First-principles data

crystal; symmetry; method; result
Hf4NiB; P2/m; DFT (r2SCAN); E_form -0.33 eV atom⁻¹
Rb6Ti7Te14; P-3; DFT (r2SCAN); "ρ 4.96 g cm⁻³; E_compound − E_competing phases 44 meV per atom; cohesion energy 3.56 eV atom⁻¹"